Calculated properties

Crystal; Symmetry; Functional; Remark; Mixing enthalpy with respect to Amm2 TaWCo3Ni3 and Amm2 NbWCo3Ni3 [meV per atom]
TaNbW2Co6Ni6; Imm2; hybrid DFT (HSE06); doubtful: it includes the strain energy of another functional's geometry; -0.010